Relaxed structures from a DFT study of Co at the coincidence interface of Mo(110) with N-terminated WC-type TaN(0001)

They can include metastable forms and reference structures, such as a clean host or a free molecule. Learned potentials proposed many of the starting structures, and made any amorphous part.

A slab (CoMo89N56Ta42, net moment 1.9 μB), relaxed in r2SCAN with the first 43 atoms held:
188
Lattice="0 7.7175 0 -13.6428 0 0 0 0 34.03" pbc="T T F"
Ta -7.311 0.34 13.397
Ta -13.247 1.516 13.412
Ta -2.503 2.002 13.376
Ta -5.38 2.527 13.371
Ta -8.296 3.112 13.43
Ta -0.578 4.255 13.393
Ta -3.467 4.739 13.373
Ta -6.343 5.292 13.394
Ta -12.262 6.477 13.447
Ta -1.54 6.986 13.381
Ta -4.421 7.488 13.366
Ta -10.272 0.92 13.471
Ta -11.268 3.704 13.487
Ta -9.288 5.874 13.455
N -6.949 1.996 14.668
N -7.91 4.771 14.691
N -5.987 6.945 14.685
N -8.869 7.511 14.684
N -12.034 0.483 14.808
N -1.248 0.929 14.797
N -4.09 1.382 14.767
N -9.873 2.564 14.752
N -13.005 3.226 14.801
N -2.207 3.646 14.785
N -5.044 4.138 14.751
N -0.305 5.943 14.792
N -3.147 6.373 14.777
N -10.993 5.407 14.867
Mo -2.553 1.939 16.229
Mo -5.4 2.187 16.242
Mo -0.736 4.326 16.245
Mo -3.5 4.634 16.224
Mo -1.613 6.983 16.233
Mo -4.436 7.294 16.222
Mo -13.432 1.659 16.27
Mo -9.119 4.539 16.331
Mo -6.352 4.677 16.347
Mo -12.505 6.724 16.314
Mo -10.798 1.793 16.408
Mo -8.129 2.03 16.39
Mo -9.86 7.12 16.394
Mo -7.203 7.239 16.376
Mo -11.783 4.179 16.456
N -1.131 0.949 6.517
N -4.055 1.506 6.498
N -6.983 2.056 6.526
N -12.826 3.148 6.547
N -2.105 3.708 6.507
N -5.031 4.263 6.503
N -7.957 4.809 6.543
N -0.158 5.907 6.531
N -3.08 6.466 6.5
N -6.007 7.019 6.512
N -11.853 0.388 6.557
N -9.905 2.596 6.564
N -10.879 5.349 6.565
N -8.932 7.561 6.554
Ta -2.457 2.038 7.53
Ta -5.387 2.59 7.528
Ta -3.433 4.795 7.524
Ta -6.365 5.345 7.542
Ta -1.482 6.996 7.541
Ta -4.41 7.551 7.521
Ta -7.344 0.38 7.556
Ta -10.271 0.921 7.597
Ta -13.181 1.476 7.572
Ta -8.321 3.133 7.576
Ta -11.241 3.676 7.599
Ta -0.509 4.236 7.557
Ta -9.297 5.885 7.591
Ta -12.211 6.434 7.588
N -1.173 0.915 9.124
N -4.109 1.458 9.104
N -7.05 2.01 9.132
N -2.151 3.668 9.113
N -5.091 4.213 9.109
N -8.026 4.767 9.15
N -0.197 5.879 9.139
N -3.129 6.421 9.106
N -6.071 6.968 9.118
N -11.9 0.367 9.166
N -9.968 2.568 9.173
N -12.867 3.125 9.156
N -10.934 5.325 9.175
N -8.999 7.526 9.162
Ta -7.361 0.352 10.521
Ta -13.203 1.473 10.536
Ta -2.483 2.011 10.494
Ta -5.409 2.554 10.493
Ta -8.336 3.112 10.542
Ta -0.534 4.226 10.519
Ta -3.458 4.762 10.489
Ta -6.385 5.311 10.509
Ta -1.508 6.977 10.504
Ta -4.433 7.515 10.487
Ta -10.284 0.916 10.566
Ta -11.256 3.676 10.572
Ta -9.31 5.872 10.559
Ta -12.229 6.434 10.555
N -4.101 1.441 11.929
N -2.164 3.663 11.944
N -5.073 4.197 11.937
N -3.132 6.407 11.933
N -6.044 6.954 11.939
N -11.914 0.385 12.007
N -1.191 0.92 11.956
N -7.022 2.002 11.95
N -9.959 2.572 12.016
N -12.885 3.145 11.994
N -8.001 4.765 11.974
N -10.94 5.336 12.027
N -0.217 5.893 11.973
N -8.982 7.523 11.99
Mo -0.847 0.585 18.502
Mo -6.303 0.712 18.497
Mo -3.576 0.691 18.472
Mo -1.766 3.199 18.495
Mo -7.241 3.281 18.495
Mo -4.483 3.281 18.482
Mo -13.59 5.704 18.543
Mo -8.167 5.828 18.526
Mo -2.665 5.808 18.477
Mo -5.397 5.856 18.48
Mo -11.801 0.553 18.597
Mo -9.06 0.661 18.605
Mo -12.709 3.115 18.619
Mo -9.973 3.194 18.623
Mo -10.879 5.729 18.608
Mo -5.414 1.98 20.743
Mo -2.691 1.952 20.733
Mo -3.602 4.539 20.727
Mo -4.503 7.117 20.741
Mo -1.79 7.092 20.744
Mo -13.614 1.925 20.772
Mo -10.869 1.919 20.813
Mo -8.125 1.94 20.785
Mo -11.792 4.491 20.811
Mo -9.033 4.498 20.795
Mo -6.318 4.548 20.753
Mo -0.887 4.513 20.763
Mo -12.702 7.062 20.785
Mo -9.948 7.067 20.803
Mo -7.216 7.099 20.762
Mo -11.79 0.641 23.004
Mo -0.884 0.647 22.988
Mo -9.041 0.651 23.006
Mo -6.323 0.653 22.992
Mo -3.613 0.651 22.978
Mo -12.704 3.219 23
Mo -9.958 3.217 23.016
Mo -7.221 3.233 23.014
Mo -4.509 3.23 22.969
Mo -1.797 3.22 22.971
Mo -13.618 5.793 22.995
Mo -10.872 5.788 23.012
Mo -8.135 5.797 23.012
Mo -5.417 5.8 22.977
Mo -2.702 5.799 22.978
Mo -13.607 1.942 25.226
Mo -10.878 1.93 25.237
Mo -8.145 1.931 25.234
Mo -5.412 1.938 25.233
Mo -2.688 1.944 25.211
Mo -11.785 4.512 25.25
Mo -0.876 4.512 25.212
Mo -3.609 4.554 25.195
Mo -7.218 7.038 25.213
Mo -12.702 7.078 25.245
Mo -9.965 7.082 25.231
Mo -4.512 7.087 25.241
Mo -1.797 7.099 25.232
Mo -9.04 4.494 25.256
Mo -6.309 4.505 25.25
Mo -6.352 0.639 27.341
Mo -4.468 3.234 27.339
Mo -1.786 3.227 27.34
Mo -8.203 5.776 27.326
Mo -2.644 5.804 27.317
Mo -11.788 0.62 27.36
Mo -9.059 0.64 27.352
Mo -3.614 0.718 27.378
Mo -0.873 0.69 27.354
Mo -7.216 3.148 27.386
Mo -9.973 3.177 27.365
Mo -12.707 3.253 27.357
Mo -10.839 5.779 27.363
Mo -0.011 5.809 27.354
Co -5.415 1.941 29.101

A slab (CoMo88N56Ta42, net moment 1.8 μB), relaxed in r2SCAN with the first 43 atoms held:
187
Lattice="0 7.7175 0 -13.6428 0 0 0 0 34.03" pbc="T T F"
Ta -7.311 0.34 13.397
Ta -13.247 1.516 13.412
Ta -2.503 2.002 13.376
Ta -5.38 2.527 13.371
Ta -8.296 3.112 13.43
Ta -0.578 4.255 13.393
Ta -3.467 4.739 13.373
Ta -6.343 5.292 13.394
Ta -12.262 6.477 13.447
Ta -1.54 6.986 13.381
Ta -4.421 7.488 13.366
Ta -10.272 0.92 13.471
Ta -11.268 3.704 13.487
Ta -9.288 5.874 13.455
N -6.949 1.996 14.668
N -7.91 4.771 14.691
N -5.987 6.945 14.685
N -8.869 7.511 14.684
N -12.034 0.483 14.808
N -1.248 0.929 14.797
N -4.09 1.382 14.767
N -9.873 2.564 14.752
N -13.005 3.226 14.801
N -2.207 3.646 14.785
N -5.044 4.138 14.751
N -0.305 5.943 14.792
N -3.147 6.373 14.777
N -10.993 5.407 14.867
Mo -2.553 1.939 16.229
Mo -5.4 2.187 16.242
Mo -0.736 4.326 16.245
Mo -3.5 4.634 16.224
Mo -1.613 6.983 16.233
Mo -4.436 7.294 16.222
Mo -13.432 1.659 16.27
Mo -9.119 4.539 16.331
Mo -6.352 4.677 16.347
Mo -12.505 6.724 16.314
Mo -10.798 1.793 16.408
Mo -8.129 2.03 16.39
Mo -9.86 7.12 16.394
Mo -7.203 7.239 16.376
Mo -11.783 4.179 16.456
N -1.131 0.949 6.517
N -4.056 1.506 6.498
N -6.983 2.056 6.526
N -12.826 3.148 6.547
N -2.105 3.708 6.507
N -5.031 4.263 6.503
N -7.957 4.809 6.543
N -0.158 5.907 6.531
N -3.08 6.466 6.499
N -6.007 7.019 6.512
N -11.853 0.388 6.557
N -9.905 2.596 6.564
N -10.879 5.349 6.565
N -8.932 7.561 6.554
Ta -2.457 2.037 7.53
Ta -5.387 2.59 7.528
Ta -3.433 4.795 7.524
Ta -6.365 5.344 7.542
Ta -1.482 6.996 7.541
Ta -4.41 7.551 7.521
Ta -7.344 0.38 7.556
Ta -10.271 0.921 7.597
Ta -13.181 1.476 7.572
Ta -8.321 3.133 7.576
Ta -11.241 3.676 7.599
Ta -0.509 4.236 7.557
Ta -9.297 5.885 7.591
Ta -12.211 6.433 7.587
N -1.173 0.915 9.124
N -4.109 1.458 9.104
N -7.05 2.01 9.132
N -2.151 3.668 9.113
N -5.091 4.213 9.109
N -8.026 4.768 9.15
N -0.197 5.879 9.139
N -3.129 6.421 9.106
N -6.071 6.968 9.118
N -11.9 0.367 9.166
N -9.968 2.568 9.173
N -12.867 3.125 9.156
N -10.934 5.325 9.175
N -8.999 7.526 9.162
Ta -7.361 0.352 10.521
Ta -13.203 1.473 10.536
Ta -2.483 2.011 10.494
Ta -5.409 2.554 10.493
Ta -8.336 3.112 10.542
Ta -0.533 4.226 10.519
Ta -3.458 4.762 10.489
Ta -6.385 5.311 10.509
Ta -1.508 6.977 10.504
Ta -4.433 7.515 10.487
Ta -10.284 0.916 10.566
Ta -11.256 3.676 10.572
Ta -9.31 5.872 10.558
Ta -12.229 6.434 10.555
N -4.101 1.441 11.929
N -2.164 3.663 11.944
N -5.073 4.197 11.937
N -3.132 6.407 11.933
N -6.044 6.954 11.939
N -11.914 0.385 12.007
N -1.191 0.92 11.956
N -7.022 2.002 11.95
N -9.959 2.572 12.016
N -12.886 3.145 11.994
N -8.001 4.765 11.974
N -10.94 5.336 12.027
N -0.218 5.894 11.973
N -8.981 7.523 11.99
Mo -0.846 0.588 18.5
Mo -6.303 0.713 18.494
Mo -3.574 0.69 18.471
Mo -1.767 3.201 18.495
Mo -7.239 3.283 18.493
Mo -4.481 3.282 18.479
Mo -13.589 5.705 18.545
Mo -8.165 5.827 18.524
Mo -2.662 5.806 18.477
Mo -5.398 5.856 18.477
Mo -11.801 0.551 18.597
Mo -9.061 0.66 18.603
Mo -12.706 3.114 18.621
Mo -9.972 3.194 18.625
Mo -10.877 5.729 18.612
Mo -5.415 1.982 20.739
Mo -2.692 1.957 20.738
Mo -3.601 4.542 20.728
Mo -4.497 7.121 20.728
Mo -1.787 7.087 20.745
Mo -13.617 1.925 20.777
Mo -10.866 1.92 20.819
Mo -8.128 1.942 20.783
Mo -11.796 4.489 20.81
Mo -9.033 4.501 20.794
Mo -6.316 4.548 20.753
Mo -0.88 4.512 20.761
Mo -12.699 7.065 20.787
Mo -9.946 7.063 20.804
Mo -7.215 7.103 20.769
Mo -11.79 0.645 23.008
Mo -3.607 0.648 22.958
Mo -0.881 0.647 22.985
Mo -9.039 0.659 23.008
Mo -6.32 0.657 22.975
Mo -12.699 3.219 23.007
Mo -9.959 3.228 23.009
Mo -7.219 3.235 23.003
Mo -4.522 3.231 22.977
Mo -1.801 3.223 22.982
Mo -13.619 5.792 22.999
Mo -10.863 5.795 23.017
Mo -8.12 5.797 23.019
Mo -5.426 5.793 22.976
Mo -2.697 5.792 22.964
Co -6.317 4.516 25.133
Mo -13.612 1.943 25.243
Mo -8.119 1.945 25.179
Mo -5.438 1.959 25.209
Mo -2.702 1.955 25.19
Mo -11.782 4.505 25.245
Mo -3.643 4.529 25.224
Mo -0.882 4.516 25.231
Mo -12.698 7.077 25.249
Mo -9.953 7.066 25.219
Mo -7.196 7.066 25.227
Mo -4.52 7.076 25.154
Mo -1.803 7.105 25.237
Mo -10.857 1.914 25.26
Mo -9.008 4.494 25.252
Mo -11.777 0.616 27.35
Mo -8.968 0.567 27.341
Mo -3.69 0.713 27.326
Mo -0.897 0.685 27.341
Mo -9.946 3.163 27.31
Mo -1.832 3.236 27.331
Mo -4.444 3.285 27.276
Mo -8.215 5.717 27.299
Mo -13.637 5.775 27.347
Mo -10.839 5.777 27.345
Mo -2.726 5.853 27.293
Mo -12.68 3.246 27.351
Mo -6.754 1.764 27.538
Mo -5.864 7.181 27.538

A slab (CoMo88N56Ta42, net moment 1.8 μB), relaxed in r2SCAN with the first 43 atoms held:
187
Lattice="0 7.7175 0 -13.6428 0 0 0 0 34.03" pbc="T T F"
Ta -7.311 0.34 13.397
Ta -13.247 1.516 13.412
Ta -2.503 2.002 13.376
Ta -5.38 2.527 13.371
Ta -8.296 3.112 13.43
Ta -0.578 4.255 13.393
Ta -3.467 4.739 13.373
Ta -6.343 5.292 13.394
Ta -12.262 6.477 13.447
Ta -1.54 6.986 13.381
Ta -4.421 7.488 13.366
Ta -10.272 0.92 13.471
Ta -11.268 3.704 13.487
Ta -9.288 5.874 13.455
N -6.949 1.996 14.668
N -7.91 4.771 14.691
N -5.987 6.945 14.685
N -8.869 7.511 14.684
N -12.034 0.483 14.808
N -1.248 0.929 14.797
N -4.09 1.382 14.767
N -9.873 2.564 14.752
N -13.005 3.226 14.801
N -2.207 3.646 14.785
N -5.044 4.138 14.751
N -0.305 5.943 14.792
N -3.147 6.373 14.777
N -10.993 5.407 14.867
Mo -2.553 1.939 16.229
Mo -5.4 2.187 16.242
Mo -0.736 4.326 16.245
Mo -3.5 4.634 16.224
Mo -1.613 6.983 16.233
Mo -4.436 7.294 16.222
Mo -13.432 1.659 16.27
Mo -9.119 4.539 16.331
Mo -6.352 4.677 16.347
Mo -12.505 6.724 16.314
Mo -10.798 1.793 16.408
Mo -8.129 2.03 16.39
Mo -9.86 7.12 16.394
Mo -7.203 7.239 16.376
Mo -11.783 4.179 16.456
N -1.132 0.95 6.517
N -4.056 1.507 6.498
N -6.984 2.056 6.526
N -12.827 3.148 6.547
N -2.106 3.709 6.507
N -5.032 4.263 6.503
N -7.958 4.809 6.543
N -0.158 5.908 6.531
N -3.08 6.467 6.5
N -6.008 7.019 6.512
N -11.854 0.389 6.557
N -9.906 2.596 6.564
N -10.88 5.349 6.565
N -8.932 7.561 6.554
Ta -2.457 2.037 7.529
Ta -5.388 2.59 7.528
Ta -3.433 4.795 7.524
Ta -6.365 5.344 7.542
Ta -1.483 6.996 7.541
Ta -4.41 7.552 7.521
Ta -7.344 0.38 7.556
Ta -10.271 0.921 7.597
Ta -13.181 1.476 7.572
Ta -8.321 3.133 7.576
Ta -11.241 3.676 7.599
Ta -0.509 4.237 7.557
Ta -9.297 5.885 7.591
Ta -12.211 6.434 7.587
N -1.173 0.915 9.124
N -4.109 1.458 9.104
N -7.05 2.009 9.132
N -2.151 3.668 9.113
N -5.091 4.213 9.109
N -8.026 4.768 9.15
N -0.197 5.879 9.139
N -3.129 6.421 9.106
N -6.071 6.968 9.118
N -11.9 0.367 9.166
N -9.968 2.568 9.173
N -12.867 3.125 9.156
N -10.934 5.325 9.175
N -8.999 7.526 9.162
Ta -7.361 0.352 10.521
Ta -13.203 1.473 10.536
Ta -2.483 2.011 10.494
Ta -5.409 2.554 10.494
Ta -8.336 3.112 10.542
Ta -0.533 4.226 10.519
Ta -3.458 4.762 10.489
Ta -6.385 5.311 10.509
Ta -1.508 6.977 10.504
Ta -4.433 7.515 10.487
Ta -10.284 0.916 10.566
Ta -11.256 3.676 10.572
Ta -9.31 5.872 10.559
Ta -12.229 6.434 10.555
N -4.101 1.441 11.929
N -2.164 3.663 11.944
N -5.073 4.197 11.937
N -3.132 6.407 11.933
N -6.044 6.954 11.939
N -11.914 0.385 12.007
N -1.191 0.92 11.956
N -7.023 2.002 11.95
N -9.959 2.572 12.016
N -12.885 3.145 11.994
N -8.001 4.765 11.974
N -10.94 5.336 12.027
N -0.218 5.894 11.973
N -8.982 7.523 11.99
Mo -0.848 0.587 18.499
Mo -6.306 0.713 18.496
Mo -3.576 0.688 18.475
Mo -1.766 3.2 18.495
Mo -7.241 3.282 18.496
Mo -4.484 3.281 18.481
Mo -13.589 5.703 18.544
Mo -8.165 5.829 18.527
Mo -2.665 5.806 18.477
Mo -5.401 5.855 18.478
Mo -11.803 0.55 18.595
Mo -9.061 0.661 18.606
Mo -12.706 3.112 18.62
Mo -9.973 3.195 18.625
Mo -10.876 5.728 18.612
Mo -5.418 1.985 20.741
Mo -2.688 1.954 20.735
Mo -3.603 4.542 20.729
Mo -4.503 7.123 20.734
Mo -1.786 7.086 20.743
Mo -13.614 1.922 20.776
Mo -10.864 1.919 20.821
Mo -8.127 1.943 20.789
Mo -11.796 4.487 20.808
Mo -9.034 4.501 20.8
Mo -6.319 4.548 20.761
Mo -0.882 4.511 20.76
Mo -12.7 7.062 20.782
Mo -9.953 7.065 20.802
Mo -7.215 7.103 20.77
Mo -3.604 0.648 22.949
Mo -11.793 0.642 23.007
Mo -0.878 0.645 22.982
Mo -9.04 0.657 23.014
Mo -6.327 0.661 22.989
Mo -12.703 3.217 23.003
Mo -9.965 3.224 23.004
Mo -7.223 3.24 23.017
Mo -4.509 3.22 22.971
Mo -1.798 3.223 22.978
Mo -13.613 5.79 23
Mo -10.868 5.795 23.016
Mo -8.137 5.809 23.013
Mo -5.431 5.787 22.987
Mo -2.695 5.795 22.963
Mo -13.612 1.943 25.237
Mo -10.877 1.904 25.236
Mo -8.177 1.937 25.219
Mo -2.685 1.948 25.195
Mo -5.424 1.955 25.204
Mo -11.776 4.492 25.25
Mo -9.031 4.494 25.239
Mo -3.621 4.536 25.224
Mo -0.877 4.517 25.228
Mo -9.964 7.065 25.234
Mo -4.488 7.088 25.155
Mo -1.793 7.105 25.232
Mo -6.316 4.499 25.264
Mo -12.696 7.082 25.257
Mo -7.193 7.073 25.258
Mo -11.78 0.661 27.346
Mo -3.679 0.675 27.328
Co -9.958 3.159 27.254
Mo -1.812 3.229 27.341
Mo -12.689 3.25 27.341
Mo -4.411 3.265 27.305
Mo -8.308 5.684 27.344
Mo -13.641 5.79 27.349
Mo -10.871 5.761 27.344
Mo -2.706 5.837 27.317
Mo -8.971 0.497 27.358
Mo -0.884 0.672 27.354
Mo -6.716 1.694 27.497
Mo -5.875 7.093 27.522
